* a-InGaZnO (In:Ga:Zn = 3:2:1), Ga atom (bonded to 5 O; 2.64 Å from the defect) at an O vacancy holding one H (charge +1; as H on metal; the missing O was bonded to 1 In, 2 Ga and 1 Zn; nearest metals Ga at 1.8 Å, In at 2.0 Å, Ga at 2.6 Å, Zn at 3.1 Å and Ga at 3.2 Å): r2SCAN (remark: such values missed their lab check; a learned potential made the glass) C_Q (e²qQ/h) of ⁷¹Ga 23.2 MHz, η (EFG) 0.20
* amorphous Ga-Zn oxide (Ga:Zn = 1:5), Ga atom (bonded to 4 O; 3.13 Å from the defect) at an O vacancy (charge +2; the missing O was bonded to 1 Ga and 2 Zn; nearest metals Zn at 2.2 Å, Zn at 2.3 Å, Ga at 2.7 Å, Ga at 3.1 Å and Zn at 3.3 Å): r2SCAN (remark: such values missed their lab check; a learned potential made the glass; includes a lasting rearrangement of the glass) C_Q (e²qQ/h) of ⁷¹Ga -10.1 MHz, η (EFG) 0.77
* a-InGaO (In:Ga = 1:5), Ga atom (bonded to 4 O; to 5 O without the defect; 2.16 Å from the defect) at an O vacancy (charge 0; the missing O was bonded to 3 Ga; nearest metals Ga at 1.9 Å, Ga at 2.2 Å, Ga at 2.4 Å, Ga at 2.6 Å and Ga at 3.9 Å): LAK on r²SCAN geometries (remark: such values missed their lab check; a learned potential made the glass) C_Q (e²qQ/h) of ⁷¹Ga -14.5 MHz
* a-InGaO (In:Ga = 2:1), Ga atom (with a share of the trapped electrons; neighbours O at 1.90, 1.96, 2.02 and 2.07 Å; nearest metal In at 2.71 Å; 4.5 Å from the defect) at interstitial H (charge -1; as a hydroxyl; nearest metals Ga at 2.3 Å, Ga at 2.4 Å, In at 2.6 Å, In at 2.8 Å and Ga at 3.0 Å): LAK on r²SCAN geometries (remark: such values missed their lab check; a learned potential made the glass; it may ionize in a larger cell; metals trap two of the electrons, and in HSE06 such forms are almost never as stable as charge +1; includes a lasting rearrangement of the glass) C_Q (e²qQ/h) of ⁷¹Ga 6.5 MHz, η (EFG) 0.23
* amorphous In-Ga oxide (In:Ga = 1:2), Ga atom (bonded to 6 O; to 5 O without the defect; 3.86 Å from the defect) at an O vacancy holding one H (charge -1; as H on metal; the missing O was bonded to 1 In and 3 Ga; nearest metals Ga at 1.7 Å, Ga at 1.9 Å, Ga at 2.2 Å, In at 2.5 Å and Ga at 3.4 Å): HSE06 on r²SCAN geometries (remark: such values missed their lab check; a learned potential made the glass; it may ionize in a larger cell; metals trap two of the electrons, and in HSE06 such forms are almost never as stable as charge +1) C_Q (e²qQ/h) of ⁷¹Ga 14.5 MHz
* amorphous Ga-Zn oxide (Ga:Zn = 2:1), Ga atom (bonded to 4 O and 1 H; to 4 O without the defect; 2.10 Å from the defect) at an O vacancy with one H 2.0 Å away (charge -1; as H on metal; the missing O was bonded to 2 Ga and 2 Zn; the metals nearest to the vacant site are Ga at 1.5 Å, Zn at 1.6 Å, Ga at 2.0 Å, Zn at 2.7 Å and Zn at 2.8 Å): HSE06 on r²SCAN geometries (remark: such values missed their lab check; a learned potential made the glass; metals trap two of the electrons) C_Q (e²qQ/h) of ⁷¹Ga 14.2 MHz
* a-GaZnO (Ga:Zn = 5:1), Ga atom (bonded to 5 O at 1.87 to 2.01 Å), quenched structure 8, no defects: r2SCAN (remark: such values missed their lab check; a learned potential made the glass) C_Q (e²qQ/h) of ⁷¹Ga 23.9 MHz, η (EFG) 0.18
* a-InGaZnO (In:Ga:Zn = 1:2:1), Ga atom (bonded to 5 O; 3.73 Å from the defect) at an O vacancy with one H 3.9 Å away (charge -1; as H on metal; the missing O was bonded to 1 In and 2 Ga; the metals nearest to the vacant site are In at 1.4 Å, Ga at 1.7 Å, Zn at 2.2 Å, Ga at 2.8 Å and Zn at 3.6 Å): LAK on r²SCAN geometries (remark: such values missed their lab check; a learned potential made the glass; metals trap two of the electrons, and in HSE06 such forms are almost never as stable as charge +1) C_Q (e²qQ/h) of ⁷¹Ga -16.7 MHz
* a-InGaZnO (In:Ga:Zn = 3:1:1), Ga atom (bonded to 4 O at 1.82 to 1.98 Å), quenched structure 5, no defects: r2SCAN (remark: such values missed their lab check; a learned potential made the glass) C_Q (e²qQ/h) of ⁷¹Ga 26.3 MHz, η (EFG) 0.77
* a-InGaZnO (In:Ga:Zn = 5:1:3), Ga atom (neighbours O at 1.84, 1.89, 1.93 and 2.20 Å; H at 1.63 Å; nearest metal Zn at 2.89 Å; 1.63 Å from the defect) at an O vacancy holding two H (charge 0; as two H on metals; the missing O was bonded to 2 In, 1 Ga and 1 Zn; nearest metals Zn at 2.1 Å, Ga at 2.1 Å, In at 2.2 Å, In at 2.3 Å and In at 3.4 Å): LAK on r²SCAN geometries (remark: such values missed their lab check; a learned potential made the glass) C_Q (e²qQ/h) of ⁷¹Ga 11.3 MHz, η (EFG) 0.42
* Ga2O3 (amorphous), Ga atom (bonded to 5 O; 3.89 Å from the defect) at an O vacancy (charge 0; the missing O was bonded to 3 Ga; nearest metals Ga at 1.4 Å, Ga at 1.5 Å, Ga at 2.8 Å, Ga at 3.2 Å and Ga at 3.3 Å): HSE06 on r²SCAN geometries (remark: such values missed their lab check; a learned potential made the glass) C_Q (e²qQ/h) of ⁷¹Ga -7.3 MHz
* a-InGaZnO (In:Ga:Zn = 2:3:1), Ga atom (neighbours O at 1.83, 1.84 and 1.88 Å; H at 1.62 Å; nearest metal Ga at 3.02 Å; 1.62 Å from the defect) at an O vacancy holding one H (charge +1; as H on metal; the missing O was bonded to 1 In and 2 Ga; nearest metals Ga at 1.8 Å, In at 1.9 Å, Ga at 2.8 Å, Ga at 3.3 Å and Ga at 3.4 Å): r2SCAN (remark: such values missed their lab check; a learned potential made the glass) C_Q (e²qQ/h) of ⁷¹Ga 10.8 MHz, η (EFG) 0.22
* a-InGaZnO (In:Ga:Zn = 1:4:1), Ga atom (bonded to 4 O; 3.43 Å from the defect) at interstitial H (charge -1; as H on metal; nearest metals Zn at 1.6 Å, Ga at 1.8 Å, Ga at 2.4 Å, Ga at 2.8 Å and Ga at 2.9 Å): HSE06 on r²SCAN geometries (remark: such values missed their lab check; a learned potential made the glass; usually not the lowest form at this charge; includes a lasting rearrangement of the glass) C_Q (e²qQ/h) of ⁷¹Ga 20.2 MHz
* a-InGaO (In:Ga = 1:1), Ga atom (bonded to 4 O; to 5 O without the defect; 1.84 Å from the defect) at an O vacancy (charge +2; the missing O was bonded to 1 In and 2 Ga; nearest metals Ga at 1.8 Å, In at 1.9 Å, Ga at 2.9 Å, Ga at 3.2 Å and In at 3.7 Å): HSE06 on r²SCAN geometries (remark: such values missed their lab check; a learned potential made the glass) C_Q (e²qQ/h) of ⁷¹Ga 22.1 MHz